Simulation summary

RbSr2TaO5 [Immm], (100) slab, t_film = 8.0 Å | r2SCAN meta-GGA | surface energy γ: 0.9 J/m²
HfCuGe2 [P4/nmm], (100) slab, t_film = 9.4 Å | HISS+SOC (remark: doubtful: it includes the strain energy of another functional's geometry) | surface energy γ: 2.0 J/m²